Computed values

DFT-HSE06 predicts that a molybdenum atom occupying a tin lattice site (MoSn) in K2NiF4-type SnBa2O4 (1/5 substitution) has a calculated max. energy gap near E_F of 2.082 eV, a calculated energy of the lowest unoccupied state relative to the highest occupied state of 1.792 eV, a total magnetization of the cell of 2 Bohr magnetons and a largest local magnetic moment (spin contribution) of 1.636 Bohr magnetons.

DFT-HSE06 predicts that Cl substituting for F (site 2 of 5) in Ag3HfF7 (Cm) (3.57% Cl) has a calculated max. energy gap near E_F of 3.100 eV and a calculated energy of the lowest unoccupied state relative to the highest occupied state of 3.100 eV.

DFT-HSE06 predicts that VNi2PO7 (Cm, No. 8) has a calculated max. energy gap near E_F of 3.780 eV, a calculated energy of the lowest unoccupied state relative to the highest occupied state of 3.780 eV and a largest local magnetic moment (spin contribution) of 1.762 Bohr magnetons.

DFT-HSE06 predicts that an indium atom occupying a thallium lattice site (InTl) in TlYNa2Br6 (R3, No. 146) (1/4 substitution) has a calculated max. energy gap near E_F of 4.351 eV and a calculated energy of the lowest unoccupied state relative to the highest occupied state of 4.351 eV.